r2SCAN+rVV10//rev-vdW-DF2 run on the reaction CH3C(O)2CHC(CH3)O* → acac* + O* on Ru(0001), acac: acetylacetonate (remark: not checked against measurements) finished: ΔEr (each adsorbed species calculated separately) = -1.23 eV